crystal & space group & expt. & theory & result \\
\hline
triclinic K4MgP14 & P-1 & - & LAK & density ρ 1.89 g cm⁻³; ΔE vs. competing phases 17 meV/atom \\
tetragonal B6Ba4Be2Cl3NaO18Zr2 & P42nm & - & DFT (PBEsol) & density ρ 3.91 g cm⁻³ \\
tetragonal GeHfIr2Li2SiTi & P-4m2 & - & r2SCAN meta-GGA & density ρ 10.66 g cm⁻³; ΔE vs. competing phases 12 meV/atom; atomisation energy per atom 5.48 eV/atom \\
rhombohedral Sb4Se5Te & R3m & - & r²SCAN+rVV10 & density ρ 5.96 g cm⁻³; ΔE vs. competing phases 16 meV/atom; atomisation energy per atom 2.97 eV/atom \\
hexagonal NTc3 & P-6m2 & - & r2SCAN meta-GGA & density ρ 10.72 g cm⁻³; ΔE vs. competing phases -42 meV/atom; atomisation energy per atom 6.09 eV/atom; D(EF) 0.50 per eV per atom \\
cubic CaF24Ni8 & Pm-3 & - & r2SCAN meta-GGA & density ρ 4.17 g cm⁻³; ΔE vs. competing phases 26 meV/atom; atomisation energy per atom 4.02 eV/atom; D(EF) 0.18 per eV per atom \\
tetragonal CoGaV6 & P-4m2 & - & r2SCAN meta-GGA & density ρ 7.03 g cm⁻³; ΔE vs. competing phases 24 meV/atom; atomisation energy per atom 4.64 eV/atom; D(EF) 0.86 per eV per atom \\
orthorhombic S5Sb4Se & Pmn21 & - & r²SCAN+rVV10 & density ρ 4.81 g cm⁻³; ΔE vs. competing phases 6 meV/atom; atomisation energy per atom 3.24 eV/atom \\
orthorhombic PdTe2 & Pnma & PdTe2 (CdI2 type, P-3m1): density 8.29 g/cm³ (polycrystal) & DFT (PBEsol) & density ρ 8.24 g cm⁻³; ΔE vs. competing phases 23 meV/atom; D(EF) 0.44 per eV per atom \\
cubic AlHf4S8 & F-43m & - & r²SCAN+rVV10 & density ρ 6.18 g cm⁻³; ΔE vs. competing phases 39 meV/atom; atomisation energy per atom 5.89 eV/atom; D(EF) 0.28 per eV per atom \\
rhombohedral AlF6Mo & R-3 & - & r²SCAN+U+rVV10 & density ρ 4.17 g cm⁻³; ΔE vs. competing phases -2 meV/atom \\
rhombohedral Be4Ni4P & R3m & - & DFT (PBEsol) & density ρ 5.87 g cm⁻³; D(EF) 0.38 per eV per atom \\
orthorhombic Hg5NaPd3 & Amm2 & - & r2SCAN meta-GGA & density ρ 11.15 g cm⁻³; ΔE vs. competing phases 32 meV/atom; atomisation energy per atom 1.96 eV/atom; D(EF) 0.31 per eV per atom \\
tetragonal Si3Tc5 & P4/mmm & Si3Tc5 (phase not stated): density 8.968 g/cm³ (X-ray) & r2SCAN meta-GGA & density ρ 9.01 g cm⁻³; ΔE vs. competing phases 147 meV/atom; atomisation energy per atom 5.97 eV/atom; D(EF) 0.62 per eV per atom \\
triclinic Ca6O12Pd3Rh & P-1 & - & r2SCAN meta-GGA & density ρ 5.13 g cm⁻³; ΔE vs. competing phases 48 meV/atom; atomisation energy per atom 5.01 eV/atom \\
monoclinic HfSTe & C2/m & - & r2SCAN meta-GGA & density ρ 6.52 g cm⁻³; ΔE vs. competing phases 1 meV/atom \\